{"formula": "hydroxylated α-cristobalite SiO2(101) (single silanols, 4.9 OH/nm²)", "case": "band of the bend of OH bonded to Si (mixed with the Si-O stretch of OH bonded to Si; the lower in wavenumber of 2 such; one mode per cell) at the reacting site after the step O-H* + SiMe3(OMe) → O-SiMe2(OMe)* + CH4, 1.6 nm² surface cell", "xc": "r2SCAN+rVV10", "remark": "such values missed their lab check in r2SCAN+rVV10; the product may have lower forms", "harmonic wavenumber [cm-1]": 887}